Calculated properties

Calculations on the overall reaction Mo(CH2CHCHCH2)3(g) + 12 HCOOH(g) → Mo(s) + 24 CO(g) + 21 H2(g) with optB88-vdW//rev-vdW-DF2 (remark: this method missed its lab check, putting depositions too far uphill) yield a reaction energy from total electronic energies of 26.51 eV, a thermodynamic driving force as ΔG of reaction at 200 °C, each gas at 1 bar of -0.04 eV, a thermodynamic driving force as ΔG of reaction at 300 °C, each gas at 1 bar of -4.47 eV and a thermodynamic driving force as ΔG of reaction at 400 °C, each gas at 1 bar of -8.92 eV.